Simulation summary

| Formula | Symmetry | System | Method | Result | measured |
|---|---|---|---|---|---|
| alpha-diplatinum silicide | - | +2% uniaxial strain along [001], other dimensions held | r²SCAN+SOC | density of states within about 0.2 eV of the Fermi level 0.244 states/eV per atom; mean Fermi velocity 10.38 10⁵ m/s; energy relative to the unstrained cell 5.479 meV/atom; uniaxial stress, positive in tension 5.516 GPa | - |
| TiTaCu intermetallic | P4/nmm, no. 129 | at 3 GPa | r²SCAN | density of states within about 0.2 eV of the Fermi level 0.880 states/eV per atom | - |
| NiSn4 intermetallic | I4/mmm, no. 139 | +2.4% biaxial strain in the (001) plane | HSE | density of states within about 0.2 eV of the Fermi level 0.434 states/eV per atom; energy relative to the unstrained cell 13.16 meV/atom; mean in-plane stress, positive in tension 3.382 GPa | - |
| AlPd2 | I4/mmm | - | LDA | density of states within about 0.2 eV of the Fermi level 0.370 states/eV per atom; mean Fermi velocity 7.019 10⁵ m/s | - |
| ZrCo2P2 (zirconium cobalt phosphide) | P-3m1, no. 164 | at 3 GPa | HSE | density of states within about 0.2 eV of the Fermi level 0.455 states/eV per atom | - |
| MnPd3 intermetallic | Pm-3m, no. 221 | on the lattice of MnNi3 | r²SCAN+SOC | density of states within about 0.2 eV of the Fermi level 0.743 states/eV per atom; largest spin moment on one atom 3.729 μB; largest orbital moment on one atom, in size 0.007 μB | unstrained MnPd3 (tetragonal, I4/mmm): ordered moment = 4.1 μB (for Mn, 77 K) |
| CaTiNbIr2 intermetallic | I-4m2, no. 119 | - | vdW-DF-C09 | density of states within about 0.2 eV of the Fermi level 0.605 states/eV per atom | - |
| Ba2CuSe3 (barium copper selenide) | Immm, no. 71 | - | optB88-vdW | density of states within about 0.2 eV of the Fermi level 0.146 states/eV per atom | - |
| Hf2ZrSe2Te4 | P3m1, no. 156 | +1.6% uniaxial strain along [11-20], other dimensions held | r²SCAN+D3(BJ) | density of states within about 0.2 eV of the Fermi level 0.137 states/eV per atom; energy relative to the unstrained cell 2.147 meV/atom; uniaxial stress, positive in tension 1.482 GPa | - |
| Ca2MnO3 | Immm | on the lattice of Ca2CuO3 | r²SCAN | density of states within about 0.2 eV of the Fermi level 0.117 states/eV per atom; spin polarisation near the Fermi level 1.17 %; largest spin moment on one atom 3.098 μB | - |
| VPd2Au intermetallic | P4/mmm, no. 123 | - | GGA-PBEsol | density of states within about 0.2 eV of the Fermi level 0.844 states/eV per atom; mean Fermi velocity 4.260 10⁵ m/s; shear modulus (Hill average) 64.70 GPa; Young's modulus (Hill average) 175.1 GPa; elastic constant C11 319.5 GPa; elastic constant C12 122.6 GPa | - |
| Mo3Pt2Cu3 intermetallic | P-4m2, no. 115 | - | GGA-PBEsol | density of states within about 0.2 eV of the Fermi level 0.629 states/eV per atom; shear modulus (Hill average) 85.79 GPa; Young's modulus (Hill average) 230.3 GPa; elastic constant C11 306.3 GPa; elastic constant C12 200.3 GPa; elastic constant C13 212.7 GPa | - |
| Hf3Si2 (hafnium silicide) | P4/mbm, no. 127 | +1% biaxial strain in the (001) plane, other dimensions held | HSE12s+SOC | density of states within about 0.2 eV of the Fermi level 0.526 states/eV per atom | - |
| Mn5Ga | Cmmm | - | LDA | density of states within about 0.2 eV of the Fermi level 1.065 states/eV per atom; spin polarisation near the Fermi level 37.14 %; largest spin moment on one atom 2.572 μB | - |
| Zn2SSe | I41/amd, no. 141 | at 2 GPa | r²SCAN | density of states within about 0.2 eV of the Fermi level 0.188 states/eV per atom | - |
| Sc3TiSn2N2 | P3m1 | - | BEEF-vdW | density of states within about 0.2 eV of the Fermi level 0.421 states/eV per atom | - |
| SrIrAs (strontium iridium arsenide) | P63/mmc, no. 194 | - | HSE12s | density of states within about 0.2 eV of the Fermi level 0.661 states/eV per atom; shear modulus (Hill average) 35.80 GPa; Young's modulus (Hill average) 95.12 GPa; elastic constant C11 199.1 GPa; elastic constant C12 131.0 GPa; elastic constant C13 39.76 GPa | - |
| Ta2Ge (tantalum germanide) | I4/mmm, no. 139 | - | SOGGA | density of states within about 0.2 eV of the Fermi level 0.484 states/eV per atom; mean Fermi velocity 5.427 10⁵ m/s | - |
| B4AlPSb4 | R3m | - | HSE | density of states within about 0.2 eV of the Fermi level 0.118 states/eV per atom | - |
| TiGe2 | P6222 | - | rSCAN | density of states within about 0.2 eV of the Fermi level 0.432 states/eV per atom | - |
| BaRuIn3 intermetallic | Pm-3m, no. 221 | - | SOGGA | density of states within about 0.2 eV of the Fermi level 0.600 states/eV per atom; shear modulus (Hill average) 34.27 GPa; Young's modulus (Hill average) 88.54 GPa; elastic constant C11 184.2 GPa; elastic constant C12 14.19 GPa; elastic constant C44 16.65 GPa | - |
| TiSi | P4/mmm | on the lattice of TiAl | PBEsol+SOC | density of states within about 0.2 eV of the Fermi level 0.568 states/eV per atom | - |
| Sr4ZnAu | P4/mmm | - | HSE | density of states within about 0.2 eV of the Fermi level 1.194 states/eV per atom | - |
| HfZr2S2Se2Te2 | Cm, no. 8 | - | LDA | density of states within about 0.2 eV of the Fermi level 0.171 states/eV per atom | - |